We ran r²SCAN on tetragonal Bi₃Y₄Te (I4/mmm) and found that its width of the clear window above the lowest plasmon is 0.00 eV, its width of the hyperbolic range of photon energy is 0.00 eV, its chroma C* is 1, its lightness L* is 68, its redness a* is -1 and its yellowness b* is -1.
We ran r²SCAN on orthorhombic HfSc₃N₄ (Cmmm) and found that its width of the clear window above the lowest plasmon is 0.86 eV, its width of the hyperbolic range of photon energy is 0.00 eV, its chroma C* is 32, its lightness L* is 34, its redness a* is -1 and its yellowness b* is -32.
When tetragonal MnCu₄Te₄ (I4̄2m) is calculated with r²SCAN, the width of the clear window above the lowest plasmon is 0.00 eV, the width of the hyperbolic range of photon energy is 0.00 eV, the chroma C* is 3, the lightness L* is 58, the redness a* is -2 and the yellowness b* is -2.
We ran r²SCAN on cubic PtBaO₃ (Pm3̄m) and found that its width of the clear window above the lowest plasmon is 0.00 eV, its width of the hyperbolic range of photon energy is 0.00 eV, its chroma C* is 19, its lightness L* is 63.7, its redness a* is 14 and its yellowness b* is 13.
When monoclinic Ta₄BS₅ (C2/m) is calculated with r²SCAN, the width of the clear window above the lowest plasmon is 0.00 eV, the width of the hyperbolic range of photon energy is 0.69 eV, the chroma C* is 3, the lightness L* is 73.2, the redness a* is -1 and the yellowness b* is -3.
We ran r²SCAN on cubic ordered Zr₀.₁₂₅Ti₀.₈₇₅N (Fm3̄m) and found that its width of the clear window above the lowest plasmon is 0.00 eV, its width of the hyperbolic range of photon energy is 0.00 eV, its chroma C* is 53, its lightness L* is 88, its redness a* is -5 and its yellowness b* is 53.
We ran r²SCAN on trigonal Hf₂YN₃ (P3̄m1) and found that its width of the clear window above the lowest plasmon is 0.24 eV, its width of the hyperbolic range of photon energy is 0.00 eV, its chroma C* is 35, its lightness L* is 94, its redness a* is -10 and its yellowness b* is 34.
We ran r2SCAN+rVV10 on tetragonal Cu₂As (P4/nmm) and found that its width of the clear window above the lowest plasmon is 0.00 eV, its width of the hyperbolic range of photon energy is 0.00 eV, its chroma C* is 28, its lightness L* is 65, its redness a* is 19 and its yellowness b* is -21.
When tetragonal Fe₂Sr₃O₇ (I4/mmm) is calculated with r²SCAN, the width of the clear window above the lowest plasmon is 0.00 eV, the width of the hyperbolic range of photon energy is 0.41 eV, the chroma C* is 9, the lightness L* is 63, the redness a* is -6 and the yellowness b* is -6.
When orthorhombic Sc₃SeS₂ (Immm) is calculated with r²SCAN, the width of the clear window above the lowest plasmon is 0.69 eV, the width of the hyperbolic range of photon energy is 0.00 eV, the chroma C* is 48, the lightness L* is 80, the redness a* is -2 and the yellowness b* is 48.
When Sr3CrSe5 (P63/mcm) is calculated with r²SCAN, the width of the clear window above the lowest plasmon is 0.00 eV, the width of the hyperbolic range of photon energy is 1.15 eV, the chroma C* is 5, the lightness L* is 57, the redness a* is -4 and the yellowness b* is 3.
We ran r²SCAN on Mg2IrAl (P63/mmc) and found that its width of the clear window above the lowest plasmon is 0.00 eV, its width of the hyperbolic range of photon energy is 0.00 eV, its chroma C* is 9, its lightness L* is 74, its redness a* is -2 and its yellowness b* is -8.